Simulation summary

* reconstructed bare monoclinic HfO$_2$(001) with O then replaced by 2 Cl at 2.8 per nm², recoil ejection of Hf from the surface, kick along the outward normal to the Hf atom, which has 4 Hf-O and 2 Hf-Cl bonds to the surface and lies 3.39 Å below the highest atom, 1.06 nm² cell at 0 K, one trajectory after a recoil of 15.22 eV, the departing fragment being the kicked atoms with any ligands that hung on them, less any that have broken away: r²SCAN molecular dynamics (remark: may be off, as the trajectory didn't conserve energy well) M$_{frag}$ (atomic spheres) at 14.43 fs 0.00 μB, M$_{frag}$ (atomic spheres) at 27.44 fs 0.00 μB, M$_{frag}$ (atomic spheres) at 45.32 fs 0.00 μB, M$_{frag}$ (atomic spheres) at 69.32 fs 0.00 μB, M$_{frag}$ (atomic spheres) at 96.31 fs 0.00 μB, M$_{frag}$ (atomic spheres) at 135.31 fs 0.00 μB